Relaxed structures from a DFT study of these cases:
- an O vacancy with added NH near the interface of amorphous HfO2 on amorphous In2O3
- an O vacancy near the interface of amorphous HfO2 on amorphous In2O3

They can include metastable forms and reference structures, such as a clean host or a free molecule. Learned potentials proposed many of the starting structures, and made any amorphous part.

A periodic cell (HHf40In52NO157, charge +4), relaxed in r2SCAN:
251
Lattice="11 0 0 0 11 0 0 0 26.2338" pbc="T T T"
Hf 7.653 8.087 0.205
Hf 5.709 5.359 0.302
O 9.492 7.107 0.269
O 5.753 9.365 0.276
O 0.95 0.783 0.517
O 3.959 6.289 0.452
In 9.708 0.138 0.645
In 1.838 5.612 0.606
O 7.634 0.847 0.714
O 10.674 4.584 0.743
O 2.549 3.605 0.81
O 2.748 9.793 1.02
In 3.999 8.19 1.241
In 0.67 2.764 1.253
In 5.632 0.26 1.38
O 6.623 6.962 1.544
O 3.72 1.308 1.564
O 8.65 9.336 1.612
In 10.805 8.294 1.829
O 9.818 1.918 1.893
In 7.838 2.83 2.022
O 1.744 7.364 1.97
O 5.585 4.506 2.094
In 2.067 0.163 2.425
O 6.069 1.92 2.633
In 4.199 3.027 2.694
O 1.214 4.877 2.804
In 10.16 5.216 2.916
O 0.231 10.08 3.012
O 8.163 4.697 3.117
O 1.28 1.986 3.219
O 4.353 7.455 3.289
In 7.502 9.258 3.296
O 5.609 10.171 3.263
In 6.235 6.064 3.408
O 10.124 7.22 3.566
In 2.389 6.464 3.745
In 10.243 1.55 3.966
O 8.23 2.072 4.093
O 3.549 4.526 4.133
O 7.23 7.605 4.404
O 2.699 10.582 4.448
In 1.607 3.644 4.547
In 6.349 0.986 4.571
O 4.329 2.02 4.634
O 10.427 3.657 4.655
In 4.289 9.077 4.735
O 7.946 10.512 4.858
In 0.837 9.585 4.976
In 8.17 3.85 5.221
O 2.315 8.061 5.195
O 6.304 5.134 5.324
In 9.025 7.386 5.449
O 10.741 0.446 5.645
O 1.394 5.583 5.583
In 4.774 3.743 5.801
In 3.216 0.884 6.077
O 5.144 10.74 6.123
O 6.666 2.552 6.152
O 9.051 5.489 6.19
O 10.405 8.777 6.341
O 1.808 2.565 6.35
O 4.675 7.939 6.53
In 9.042 10.428 6.572
In 10.854 4.741 6.819
In 2.694 6.736 6.888
In 6.053 6.376 7.081
O 7.705 7.871 7.149
O 4.168 5.206 7.263
In 0.375 1.53 7.507
O 4.202 2.315 7.454
O 9.843 3.008 7.526
O 1.928 10.869 7.57
In 6.068 1.421 7.773
In 5.802 9.365 7.764
O 7.468 10.806 7.949
O 1.457 4.897 8.175
O 10.184 -0.001 8.336
O 1.607 7.591 8.431
In 2.975 3.604 8.492
O 7.167 5.162 8.535
In 0.491 9.302 8.529
O 4.792 10.949 8.942
In 8.304 7.054 9.034
O 5.904 7.691 9.026
O 9.884 5.564 9.082
In 8.758 3.692 9.193
O 1.541 2.118 9.363
In 2.773 0.32 9.535
O 6.684 2.413 9.531
O 9.67 8.678 9.551
In 0.829 6.09 9.712
In 8.706 10.753 9.821
In 6.025 4.441 10.131
O 4.02 4.129 10.187
O 1.472 9.936 10.367
O 9.49 2.05 10.471
In 5.704 0.829 10.727
O 6.868 10.082 10.706
In 5.713 7.98 11.048
In 0.447 2.706 11.098
O 7.88 7.335 11.137
O 7.907 4.365 11.194
O 3.729 1.107 11.259
O 1.493 4.663 11.316
O 0.512 7.154 11.447
O 3.553 7.417 11.457
O 5.681 5.869 11.687
In 9.708 8.248 11.69
O 9.255 10.349 11.844
In 3.588 5.36 11.863
In 2.009 8.695 11.952
In 8.349 2.676 12.309
O 6.801 1.3 12.4
O 10.272 3.644 12.715
In 7.583 5.889 12.719
O 1.06 1.525 12.793
In 0.161 5.51 12.873
O 5.969 8.89 12.925
In 3.175 2.084 12.963
In 7.394 10.407 13.028
O 4.266 3.812 13.201
O 0.249 8.972 13.293
O 9.431 6.819 13.354
In 10.488 10.887 13.405
O 3.18 9.54 13.465
O 9.294 1.581 13.921
O 7.185 3.585 14.103
O 1.459 3.955 14.151
O 3.764 5.922 14.483
O 6.542 6.099 14.527
Hf 4.817 8.7 14.532
O 8.874 9.53 14.468
Hf 0.118 2.557 14.577
O 0.762 6.534 14.6
O 3.685 1.181 14.726
Hf 5.364 4.358 14.86
Hf 10.322 8.017 15.027
In 2.326 10.576 15.045
O 6.888 0.443 15.083
H 1.855 8.091 15.074
O 0.486 0.463 15.182
N 3.83 7.103 15.241
Hf 7.976 2.284 15.527
O 9.73 3.668 15.524
Hf 2.013 5.226 15.61
O 6.553 8.651 15.632
O 1.391 8.686 15.695
O 4.101 9.875 16.02
O 3.382 3.838 16.121
O 9.127 6.569 16.134
Hf 5.038 0.777 16.233
O 5.91 2.704 16.225
Hf 7.091 6.867 16.422
Hf 8.044 10.099 16.409
O 9.151 0.869 16.517
O 3.169 6.875 16.474
O 0.886 2.384 16.603
O 5.662 5.359 16.718
O 10 9.291 16.751
Hf 9.558 4.786 17.198
O 0.853 5.14 17.201
O 8.104 3.316 17.346
Hf 0.042 0.717 17.427
O 6.295 10.795 17.468
O 3.632 1.124 17.663
Hf 2.608 2.899 17.734
Hf 2.167 8.312 17.696
O 7.76 8.386 17.764
O 1.513 10.28 17.796
Hf 6.319 4.01 18.01
O 7.659 5.667 18.195
O 0.44 7.524 18.183
O 4.45 3.391 18.567
Hf 9.748 8.642 18.772
O 8.467 10.396 18.758
O 10.032 1.524 19.035
O 1.441 1.563 18.987
O 10.331 4.384 18.977
O 2.813 6.56 19.136
Hf 6.526 9.688 19.115
O 3.2 9.071 19.261
Hf 2.908 0.107 19.448
Hf 0.948 5.766 19.388
O 5.755 7.854 19.351
O 2.063 3.94 19.48
O 9.043 7.184 19.899
O 4.968 10.777 19.885
Hf 0.166 2.879 20.147
O 6.174 4.429 20.061
Hf 7.138 6.385 20.178
O 10.455 9.844 20.22
Hf 8.908 0.564 20.441
Hf 4.144 3.579 20.536
Hf 3.93 7.527 20.457
O 7.194 1.767 20.593
O 0.481 7.325 20.704
O 3.575 1.671 20.803
O 7.193 10.203 21.026
O 0.249 4.832 21.216
O 1.879 10.689 21.214
O 8.4 5.116 21.277
O 9.539 2.443 21.371
O 5.415 6.56 21.403
Hf 5.646 0.725 21.574
Hf 0.787 9.034 21.724
Hf 7.453 3.465 21.834
O 3.179 4.722 21.85
Hf 9.86 6.479 21.873
O 1.025 2.417 22.003
O 7.745 7.558 21.971
O 2.751 8.004 21.99
O 5.367 2.802 22.113
O 9.315 0.078 22.385
O 9.969 8.466 22.634
O 4.228 10.869 22.703
Hf 2.447 1.024 22.793
Hf 8.035 9.507 22.889
Hf 1.296 4.37 23.022
O 6.409 4.765 23.151
O 0.635 6.392 23.194
Hf 10.196 1.744 23.322
Hf 6.398 6.789 23.321
O 6.761 0.316 23.482
O 8.209 2.8 23.555
Hf 4.394 4.397 23.579
O 6.12 8.825 23.595
O 2.967 2.809 23.716
O 0.784 0.536 23.832
O 4.484 6.445 23.846
O 1.116 8.957 23.815
O 9.217 6.204 23.897
Hf 2.555 7.253 23.983
O 10.797 3.594 24.148
O 2.508 5.172 24.452
Hf 4.966 10.231 24.529
Hf 10.436 7.801 24.699
O 3.107 0.429 24.801
O 8.552 8.959 24.783
O 3.447 8.863 24.935
O 9.3 1.085 25.039
Hf 7.365 1.731 25.089
In 9.326 4.704 25.345
O 6.867 6.537 25.311
O 4.981 3.812 25.43
Hf 1.69 10.147 25.473
O 5.435 1.039 25.565
O 1.206 7.188 25.607
In 3.552 2.222 25.808
O 7.692 3.636 26.21
O 10.848 9.437 26.2

A periodic cell (HHf40In52NO157, charge +6), relaxed in r2SCAN:
251
Lattice="11 0 0 0 11 0 0 0 26.2338" pbc="T T T"
Hf 7.674 8.099 0.223
Hf 5.725 5.37 0.305
O 9.512 7.112 0.279
O 5.771 9.368 0.265
O 0.967 0.78 0.507
O 3.975 6.288 0.463
In 1.857 5.617 0.624
In 9.724 0.139 0.651
O 7.656 0.843 0.709
O 10.692 4.588 0.743
O 2.562 3.604 0.783
O 2.778 9.806 1.013
In 0.686 2.76 1.226
In 4.017 8.194 1.248
In 5.659 0.254 1.379
O 6.629 6.973 1.546
O 3.753 1.313 1.558
O 8.665 9.338 1.629
In 10.824 8.306 1.843
O 9.835 1.925 1.89
In 7.863 2.844 2.033
O 1.769 7.389 1.969
O 5.646 4.491 2.083
In 2.094 0.167 2.42
O 6.108 1.906 2.642
In 4.255 3.021 2.683
O 1.252 4.892 2.779
In 10.193 5.226 2.903
O 0.242 10.102 3.008
O 8.2 4.707 3.13
O 1.297 1.984 3.197
O 4.375 7.459 3.295
In 7.511 9.254 3.314
O 5.619 10.171 3.269
In 6.259 6.064 3.405
O 10.172 7.22 3.587
In 2.418 6.479 3.736
In 10.268 1.548 3.957
O 8.261 2.086 4.112
O 3.609 4.529 4.098
O 7.268 7.588 4.408
In 1.688 3.628 4.483
O 2.703 10.597 4.45
In 6.366 0.994 4.582
O 4.337 2.02 4.635
O 10.489 3.667 4.643
In 4.289 9.092 4.724
O 7.938 10.517 4.872
In 0.838 9.59 4.97
In 8.182 3.857 5.232
O 2.321 8.081 5.189
O 6.325 5.133 5.321
O 1.482 5.572 5.546
In 9.059 7.366 5.463
O 10.743 0.443 5.644
In 4.794 3.745 5.797
In 3.216 0.891 6.079
O 5.139 10.751 6.144
O 6.676 2.553 6.169
O 9.096 5.471 6.227
O 1.8 2.597 6.346
O 10.418 8.784 6.357
O 4.675 7.947 6.526
In 9.036 10.421 6.576
In 10.925 4.644 6.666
In 2.707 6.764 6.873
In 6.063 6.394 7.044
O 7.716 7.867 7.135
O 4.166 5.215 7.262
O 4.202 2.315 7.444
In 0.37 1.515 7.49
O 9.849 3.006 7.509
O 1.928 10.876 7.584
In 6.062 1.427 7.791
In 5.776 9.387 7.75
O 7.453 10.801 7.968
O 1.393 4.879 8.152
O 10.172 0.002 8.34
In 2.944 3.612 8.426
O 1.598 7.597 8.421
O 7.149 5.168 8.513
In 0.476 9.309 8.512
In 8.256 7.079 9.045
O 5.934 7.729 9.017
O 4.775 10.97 8.997
In 8.759 3.732 9.141
O 1.536 2.114 9.342
O 9.794 5.595 9.266
In 2.757 0.332 9.563
O 6.674 2.412 9.557
In 0.768 6.1 9.65
O 9.635 8.693 9.553
In 8.676 10.765 9.811
In 6.019 4.441 10.097
O 4.02 4.038 10.152
O 9.458 2.061 10.426
O 1.457 9.931 10.382
In 5.643 0.897 10.776
O 6.835 10.154 10.783
In 0.427 2.659 11.045
In 5.685 8.025 11.023
O 7.864 4.385 11.216
O 7.804 7.382 11.175
O 1.465 4.657 11.277
O 3.533 7.404 11.293
O 3.663 1.135 11.353
O 0.46 7.149 11.415
In 3.545 5.356 11.694
O 5.635 5.887 11.651
In 9.655 8.252 11.671
O 9.243 10.358 11.839
In 1.982 8.62 11.895
In 8.349 2.665 12.223
O 6.743 1.385 12.469
O 0.974 1.423 12.729
O 10.267 3.598 12.694
In 7.499 5.895 12.728
In 0.063 5.5 12.756
O 5.884 8.971 12.943
In 3.08 2.245 12.991
In 7.377 10.459 13.012
O 4.204 4.005 13.277
O 9.369 6.798 13.34
O 0.246 8.92 13.318
In 10.485 10.834 13.402
O 3.103 8.982 13.635
O 9.244 1.564 13.883
O 1.531 3.73 14.005
O 7.231 3.796 14.161
O 8.871 9.536 14.445
Hf 0.073 2.458 14.486
O 6.221 6.342 14.491
O 0.715 6.381 14.549
Hf 4.966 8.35 14.511
O 3.658 6.465 14.621
O 3.654 1.177 14.652
Hf 5.398 4.353 14.881
In 2.409 10.479 14.897
Hf 10.298 7.978 15.003
H 1.83 8.131 14.976
O 6.957 0.467 15.083
O 0.578 0.443 15.177
Hf 7.994 2.291 15.493
O 9.818 3.677 15.523
Hf 1.64 4.92 15.613
O 6.605 8.645 15.646
O 1.396 8.57 15.731
N 3.188 6.54 15.788
O 4.245 9.835 15.785
Hf 5.067 0.69 16.134
O 5.898 2.7 16.142
O 3.384 4.071 16.134
O 9.074 6.516 16.078
Hf 8.088 10.121 16.413
O 9.243 0.894 16.467
O 1.012 2.56 16.5
Hf 7.154 6.886 16.51
O 3.755 7.376 16.52
O 5.738 5.344 16.717
O 9.955 9.174 16.706
Hf 9.531 4.769 17.239
O 0.63 5.308 17.215
O 8.116 3.248 17.334
Hf 0.142 0.836 17.392
O 6.304 10.783 17.438
O 3.662 1.06 17.584
Hf 2.749 2.874 17.728
Hf 2.108 8.386 17.79
O 7.751 8.376 17.801
O 1.442 10.294 17.847
Hf 6.376 3.981 18.031
O 7.714 5.636 18.213
O 0.419 7.585 18.262
O 4.54 3.313 18.562
O 8.479 10.428 18.71
Hf 9.735 8.675 18.797
O 1.519 1.624 18.91
O 10.112 1.51 19.015
O 10.326 4.351 19.003
O 2.781 6.633 19.064
Hf 6.526 9.711 19.117
O 5.753 7.873 19.346
O 3.225 9.116 19.282
O 2.115 3.993 19.391
Hf 0.927 5.789 19.406
Hf 2.952 0.144 19.491
O 9.065 7.197 19.901
O 4.998 10.82 19.887
O 6.185 4.458 20.047
Hf 0.216 2.888 20.155
Hf 7.154 6.408 20.219
O 10.434 9.854 20.256
Hf 8.947 0.572 20.432
Hf 4.195 3.591 20.549
Hf 3.935 7.524 20.458
O 7.228 1.786 20.579
O 0.507 7.328 20.745
O 3.567 1.704 20.794
O 7.236 10.21 21.005
O 0.291 4.831 21.204
O 1.882 10.713 21.197
O 9.583 2.437 21.349
O 8.432 5.119 21.264
O 5.425 6.586 21.403
Hf 5.707 0.731 21.603
Hf 0.796 9.053 21.747
Hf 7.489 3.473 21.84
O 3.215 4.742 21.822
Hf 9.878 6.486 21.901
O 1.062 2.432 21.997
O 7.765 7.551 21.973
O 2.772 8.021 21.985
O 5.399 2.805 22.1
O 9.328 0.093 22.383
O 9.983 8.472 22.648
O 4.248 10.889 22.689
Hf 2.474 1.039 22.8
Hf 8.061 9.52 22.897
Hf 1.32 4.374 23.032
O 6.428 4.784 23.121
O 0.645 6.382 23.204
Hf 10.218 1.744 23.327
Hf 6.421 6.806 23.349
O 6.786 0.327 23.459
O 8.237 2.804 23.547
Hf 4.416 4.415 23.585
O 6.136 8.844 23.572
O 2.996 2.824 23.702
O 0.805 0.535 23.817
O 1.133 8.956 23.82
O 9.226 6.209 23.904
O 4.51 6.459 23.855
Hf 2.573 7.261 23.99
O 10.821 3.598 24.143
O 2.543 5.181 24.437
Hf 4.98 10.234 24.529
Hf 10.454 7.805 24.72
O 3.127 0.44 24.795
O 8.559 8.961 24.786
O 3.465 8.872 24.929
O 9.323 1.09 25.038
Hf 7.39 1.749 25.104
O 6.894 6.542 25.32
O 5.018 3.818 25.419
In 9.349 4.711 25.351
Hf 1.708 10.157 25.479
O 5.463 1.04 25.553
O 1.23 7.183 25.608
In 3.586 2.228 25.806
O 7.724 3.628 26.207
O 10.865 9.437 26.2

A periodic cell (HHf40In52NO157, charge +5, net moment 1 μB), relaxed in r2SCAN:
251
Lattice="11 0 0 0 11 0 0 0 26.2338" pbc="T T T"
Hf 5.521 5.511 0.235
Hf 7.674 8.144 0.205
O 5.807 9.474 0.201
O 9.475 7.138 0.265
O 1.005 0.803 0.515
O 3.814 6.454 0.464
In 9.754 0.183 0.625
O 7.677 0.86 0.706
O 10.697 4.618 0.736
In 1.768 5.673 0.673
O 2.588 3.661 0.828
O 2.786 9.741 1.066
In 5.663 0.342 1.341
In 0.716 2.799 1.276
In 4.244 8.296 1.337
O 3.73 1.327 1.542
O 6.398 7.201 1.548
O 8.655 9.347 1.639
O 9.861 1.952 1.87
In 10.726 8.351 1.881
In 7.879 2.856 1.974
O 5.532 4.618 2.004
O 1.556 7.351 2.042
In 2.095 0.163 2.428
O 6.071 2.012 2.592
In 4.19 3.086 2.644
O 1.198 4.842 2.818
In 10.159 5.239 2.935
O 0.199 10.153 3.038
O 8.146 4.726 3.079
O 1.298 1.978 3.23
O 5.57 10.173 3.18
O 4.29 7.465 3.349
In 7.459 9.258 3.299
In 6.213 6.077 3.381
O 10.046 7.232 3.599
In 2.339 6.491 3.764
In 10.25 1.526 3.94
O 8.236 2.072 4.039
O 3.55 4.537 4.118
O 7.179 7.604 4.404
O 2.683 10.578 4.445
In 6.327 1.01 4.513
In 1.625 3.628 4.545
O 4.311 2.017 4.59
O 10.423 3.649 4.66
In 4.25 9.077 4.769
O 7.884 10.521 4.865
In 0.809 9.609 5
In 8.152 3.841 5.189
O 2.264 8.079 5.237
O 6.288 5.121 5.297
In 8.982 7.377 5.465
O 1.399 5.569 5.575
O 10.696 0.453 5.655
In 4.765 3.732 5.776
In 3.202 0.884 6.053
O 6.661 2.525 6.114
O 5.131 10.716 6.094
O 9.032 5.467 6.186
O 1.791 2.566 6.37
O 10.361 8.791 6.356
O 4.634 7.908 6.549
In 8.992 10.438 6.576
In 10.839 4.689 6.755
In 2.662 6.729 6.905
In 6.027 6.345 7.068
O 7.676 7.851 7.13
O 4.133 5.178 7.265
O 4.203 2.295 7.412
In 0.343 1.499 7.513
O 9.828 2.984 7.527
O 1.889 10.839 7.52
In 6.053 1.367 7.715
In 5.775 9.318 7.755
O 7.435 10.748 8.006
O 1.385 4.853 8.171
O 10.125 10.986 8.349
In 2.916 3.557 8.424
O 1.508 7.551 8.415
O 7.143 5.102 8.493
In 0.406 9.27 8.483
O 4.763 10.91 8.89
In 8.226 7.042 9.042
O 5.944 7.655 9.019
In 8.757 3.654 9.191
O 9.793 5.556 9.171
O 1.53 2.066 9.351
In 2.739 0.255 9.484
O 6.687 2.326 9.483
O 9.61 8.667 9.581
In 0.757 6.049 9.704
In 8.659 10.684 9.866
In 5.978 4.334 10.029
O 3.986 3.926 10.167
O 1.382 9.926 10.317
O 9.503 2.017 10.494
In 5.677 0.783 10.673
O 6.716 9.963 10.805
In 0.461 2.676 11.096
O 3.469 7.415 11.088
In 5.612 7.987 11.052
O 7.838 4.231 11.173
O 7.83 7.369 11.153
O 3.708 0.901 11.256
O 1.49 4.642 11.293
O 5.662 5.84 11.503
O 0.463 7.09 11.465
In 3.576 5.361 11.682
In 9.666 8.228 11.717
In 1.944 8.62 11.814
O 9.09 10.328 11.922
In 8.356 2.572 12.317
O 6.739 1.257 12.378
In 7.575 5.818 12.525
O 10.277 3.628 12.733
O 1.198 1.625 12.821
In 3.269 2.113 12.821
In 0.207 5.489 12.935
O 4.303 3.836 13.127
O 5.755 8.75 13.123
In 7.165 10.306 13.054
O 0.123 8.917 13.243
O 9.375 6.69 13.348
O 2.981 9.205 13.523
O 3.943 6.529 13.629
In 10.275 10.765 13.588
O 9.327 1.57 13.95
O 7.245 3.414 14.169
O 1.483 4.143 14.202
O 6.358 5.916 14.308
O 3.854 1.081 14.542
Hf 0.197 2.645 14.515
O 8.792 9.391 14.523
N 4.8 6.158 14.637
O 0.758 6.525 14.744
Hf 4.468 8.331 14.661
In 2.297 10.682 14.777
Hf 5.37 4.005 14.851
Hf 10.24 7.876 15.047
H 1.598 8.32 14.967
O 6.945 0.311 15.072
O 0.492 0.545 15.148
Hf 8.015 2.126 15.572
O 9.724 3.549 15.622
Hf 2.374 5.463 15.565
O 6.393 8.46 15.568
O 1.152 8.902 15.608
O 3.541 3.804 15.907
O 9.004 6.341 16.042
O 3.199 7.27 16.139
O 3.842 9.798 16.062
Hf 4.979 0.64 16.235
O 5.946 2.495 16.286
Hf 7.064 6.679 16.371
Hf 8.055 9.992 16.436
O 9.208 0.687 16.542
O 0.983 2.47 16.521
O 5.802 5.121 16.64
O 9.797 8.847 16.834
Hf 9.377 4.659 17.253
O 1.724 5.047 17.334
Hf 0.115 0.879 17.408
Hf 2.311 8.568 17.427
O 8.1 3.124 17.468
O 7.265 8.315 17.532
O 6.312 10.762 17.455
O 3.589 1.12 17.582
Hf 2.598 3.091 17.67
O 1.292 10.31 17.884
Hf 6.332 3.876 18.082
O 0.772 7.459 18.073
O 7.647 5.583 18.202
O 4.444 3.383 18.532
O 10.618 4.457 18.732
O 8.54 10.16 18.738
O 1.485 1.67 18.932
Hf 10.156 8.629 18.923
O 10.046 1.584 19
Hf 6.541 9.69 19.137
O 3.221 9.082 19.158
Hf 2.931 0.172 19.433
Hf 1.222 5.819 19.355
O 3.141 6.328 19.496
O 5.808 7.894 19.486
O 2.146 3.9 19.595
O 8.957 7.331 19.736
O 4.98 10.79 19.875
Hf 0.215 2.946 20.136
O 6.145 4.468 20.075
Hf 7.129 6.418 20.222
O 10.529 9.996 20.334
Hf 8.953 0.555 20.403
O 7.215 1.806 20.524
Hf 4.111 3.654 20.515
O 0.41 7.506 20.54
Hf 4.014 7.653 20.561
O 3.623 1.704 20.779
O 7.224 10.252 21.008
O 0.289 4.925 21.126
O 8.472 5.139 21.201
O 1.952 10.713 21.199
O 9.578 2.474 21.321
O 5.445 6.602 21.514
Hf 5.662 0.785 21.555
Hf 7.49 3.486 21.797
Hf 9.89 6.538 21.845
Hf 0.854 9.103 21.804
O 3.199 4.729 21.918
O 1.067 2.476 21.975
O 7.81 7.554 21.955
O 5.394 2.84 22.103
O 2.736 8.037 22.055
O 9.285 0.147 22.367
O 9.994 8.526 22.639
O 4.252 10.91 22.68
Hf 2.483 1.067 22.793
Hf 8.04 9.559 22.873
Hf 1.32 4.437 22.997
O 6.487 4.781 23.137
O 0.649 6.455 23.112
Hf 10.225 1.782 23.292
Hf 6.498 6.793 23.378
O 6.77 0.321 23.454
O 8.23 2.779 23.492
Hf 4.45 4.402 23.564
O 6.138 8.83 23.558
O 3.011 2.82 23.739
O 0.803 0.543 23.757
O 9.221 6.25 23.863
O 1.138 8.979 23.87
O 4.59 6.42 24.011
O 10.802 3.647 24.099
Hf 2.602 7.269 24.053
O 2.518 5.199 24.431
Hf 5.003 10.275 24.502
Hf 10.44 7.858 24.703
O 3.126 0.44 24.805
O 8.539 8.996 24.779
O 3.492 8.9 24.922
O 9.348 1.096 25.007
Hf 7.419 1.76 25.072
In 9.354 4.753 25.336
O 4.983 3.868 25.445
O 6.931 6.528 25.383
O 5.467 1.11 25.525
Hf 1.753 10.143 25.527
O 1.182 7.181 25.582
In 3.561 2.255 25.802
O 7.806 3.574 26.151
O 10.861 9.464 26.21

A periodic cell (HHf40In52NO157, charge +6), relaxed in HSE06:
251
Lattice="11 0 0 0 11 0 0 0 26.2338" pbc="T T T"
Hf 7.667 8.083 0.244
Hf 5.686 5.384 0.32
O 9.495 7.118 0.314
O 5.735 9.361 0.287
O 0.946 0.762 0.519
O 3.943 6.297 0.486
In 9.703 0.112 0.655
O 7.645 0.807 0.708
O 2.482 3.59 0.719
In 1.842 5.605 0.657
O 10.642 4.552 0.783
O 2.78 9.826 1.021
In 0.655 2.731 1.211
In 3.979 8.197 1.27
In 5.653 0.247 1.388
O 3.759 1.342 1.579
O 6.607 6.957 1.551
O 8.643 9.331 1.651
O 9.824 1.876 1.909
In 10.825 8.298 1.863
In 7.886 2.828 2.039
O 1.773 7.4 1.98
O 5.634 4.495 2.095
In 2.086 0.172 2.424
O 6.143 1.887 2.65
In 4.309 3 2.721
O 1.266 4.921 2.78
In 10.196 5.217 2.904
O 0.268 10.073 3.021
O 8.205 4.688 3.132
O 1.288 1.987 3.183
O 4.365 7.472 3.311
In 7.504 9.268 3.334
O 5.621 10.174 3.283
In 6.272 6.066 3.408
O 10.178 7.194 3.584
In 2.418 6.49 3.744
In 10.28 1.577 3.977
O 8.281 2.104 4.14
O 3.617 4.503 4.101
O 7.305 7.581 4.39
In 1.704 3.629 4.458
O 2.706 10.608 4.462
In 6.387 1.002 4.597
O 10.523 3.678 4.623
O 4.379 2.021 4.653
In 4.285 9.104 4.733
O 7.937 10.531 4.875
In 0.849 9.598 4.973
In 8.174 3.877 5.224
O 2.325 8.088 5.198
O 6.324 5.147 5.326
In 9.071 7.352 5.465
O 10.756 0.458 5.645
O 1.521 5.566 5.556
In 4.801 3.757 5.805
In 3.234 0.902 6.08
O 5.139 10.756 6.146
O 6.682 2.57 6.173
O 9.137 5.454 6.204
O 1.807 2.587 6.32
O 10.403 8.798 6.319
O 4.69 7.965 6.534
In 10.961 4.627 6.643
In 9.064 10.444 6.554
In 2.721 6.779 6.87
In 6.066 6.404 7.053
O 7.725 7.819 7.141
O 4.171 5.237 7.254
O 4.213 2.337 7.439
In 0.403 1.52 7.504
O 9.899 3.014 7.521
O 1.95 10.89 7.598
In 5.787 9.409 7.75
In 6.077 1.437 7.782
O 7.477 10.806 7.926
O 1.382 4.855 8.175
O 10.205 10.993 8.335
In 2.959 3.624 8.426
O 1.578 7.582 8.4
O 7.157 5.182 8.529
In 0.514 9.319 8.537
O 5.945 7.774 9.03
O 4.812 10.992 8.982
In 8.798 3.764 9.126
In 8.261 7.087 9.056
O 9.794 5.62 9.285
O 1.582 2.112 9.358
O 6.7 2.419 9.537
In 2.8 0.334 9.562
O 9.664 8.686 9.556
In 0.763 6.104 9.652
In 8.715 10.729 9.776
O 4.051 4.051 10.129
In 6.05 4.422 10.102
O 9.531 2.144 10.409
O 1.541 9.9 10.374
O 6.927 10.23 10.745
In 5.704 0.914 10.758
In 0.475 2.714 11.049
In 5.672 7.959 11.027
O 7.867 4.388 11.235
O 7.808 7.383 11.182
O 3.733 1.105 11.332
O 1.476 4.679 11.286
O 3.536 7.359 11.319
O 0.462 7.146 11.427
In 3.559 5.312 11.694
O 5.644 5.854 11.657
In 9.663 8.253 11.674
O 9.316 10.372 11.818
In 2.002 8.598 11.911
In 8.416 2.67 12.186
O 6.799 1.418 12.456
O 1.031 1.5 12.735
O 10.282 3.634 12.707
In 7.495 5.882 12.744
In 0.089 5.521 12.799
O 5.913 9.049 12.843
In 3.127 2.145 12.98
In 7.436 10.497 12.962
O 4.177 3.92 13.256
O 9.355 6.809 13.343
O 0.258 8.937 13.315
In 10.508 10.851 13.413
O 3.152 8.982 13.624
O 9.262 1.583 13.872
O 1.464 3.842 14.068
O 7.191 3.872 14.195
O 8.883 9.583 14.42
Hf 0.079 2.493 14.505
O 6.111 6.424 14.462
Hf 5.064 8.44 14.462
O 3.666 1.087 14.641
O 3.4 6.092 14.577
O 0.705 6.463 14.581
Hf 5.34 4.346 14.882
In 2.407 10.419 14.922
Hf 10.252 8.003 14.991
O 6.939 0.48 15.091
H 1.71 8.076 15.052
O 0.6 0.454 15.153
N 3.673 6.926 15.443
Hf 7.974 2.314 15.477
O 9.761 3.65 15.537
Hf 1.689 5.007 15.632
O 6.668 8.677 15.616
O 1.347 8.645 15.748
O 4.23 9.759 15.857
O 5.859 2.699 16.125
O 9.041 6.508 16.072
Hf 5.048 0.671 16.156
O 3.366 4.034 16.159
Hf 8.077 10.151 16.422
O 9.23 0.909 16.462
O 0.977 2.531 16.525
O 3.01 6.816 16.478
Hf 7.142 6.897 16.515
O 5.71 5.365 16.693
O 9.901 9.158 16.711
Hf 9.51 4.757 17.239
O 0.599 5.285 17.212
O 8.064 3.253 17.329
Hf 0.113 0.839 17.402
O 6.294 10.779 17.447
O 3.631 1.046 17.583
Hf 2.717 2.865 17.733
Hf 2.055 8.39 17.806
O 7.706 8.376 17.812
O 1.39 10.288 17.874
Hf 6.333 3.995 18.017
O 7.676 5.641 18.203
O 0.378 7.574 18.272
O 4.517 3.293 18.571
O 8.458 10.421 18.718
Hf 9.698 8.665 18.812
O 1.498 1.615 18.929
O 10.094 1.499 19.03
O 10.299 4.344 19.008
O 2.742 6.649 19.11
Hf 6.504 9.706 19.128
O 3.21 9.118 19.268
O 2.086 3.99 19.389
Hf 0.897 5.778 19.415
O 5.728 7.873 19.365
Hf 2.925 0.139 19.507
O 9.01 7.202 19.916
O 4.979 10.809 19.906
O 6.158 4.455 20.039
Hf 0.193 2.881 20.164
Hf 7.121 6.399 20.239
O 10.401 9.838 20.274
Hf 8.933 0.556 20.449
Hf 3.908 7.545 20.474
O 7.217 1.768 20.613
Hf 4.181 3.573 20.557
O 3.544 1.69 20.808
O 0.452 7.319 20.753
O 7.221 10.193 21.016
O 0.269 4.816 21.208
O 1.862 10.691 21.211
O 8.403 5.109 21.275
O 9.574 2.411 21.363
O 5.392 6.592 21.414
Hf 5.697 0.712 21.62
O 3.198 4.713 21.827
Hf 0.762 9.036 21.768
Hf 7.463 3.463 21.859
Hf 9.848 6.474 21.923
O 1.043 2.419 22.007
O 7.742 7.526 22.008
O 2.727 8.016 21.994
O 5.384 2.791 22.099
O 9.309 0.071 22.399
O 9.955 8.448 22.673
O 4.234 10.886 22.709
Hf 2.465 1.033 22.806
Hf 8.038 9.503 22.917
Hf 1.301 4.359 23.031
O 6.395 4.78 23.122
O 0.633 6.37 23.196
Hf 10.204 1.723 23.335
Hf 6.375 6.802 23.366
O 6.768 0.307 23.476
O 8.22 2.78 23.554
Hf 4.383 4.407 23.595
O 6.114 8.838 23.589
O 2.985 2.812 23.709
O 0.798 0.516 23.82
O 1.094 8.932 23.848
O 9.238 6.174 23.943
O 4.474 6.454 23.87
Hf 2.533 7.246 24.002
O 10.808 3.574 24.153
O 2.525 5.169 24.417
Hf 4.952 10.223 24.553
Hf 10.431 7.784 24.747
O 3.113 0.445 24.812
O 8.54 8.94 24.805
O 3.423 8.874 24.933
O 9.318 1.072 25.049
Hf 7.383 1.722 25.117
O 6.863 6.536 25.331
O 4.995 3.824 25.435
In 9.347 4.662 25.359
Hf 1.687 10.164 25.484
O 5.449 1.032 25.571
O 1.197 7.126 25.62
In 3.578 2.228 25.819
O 7.739 3.581 26.217
O 10.858 9.419 26.226
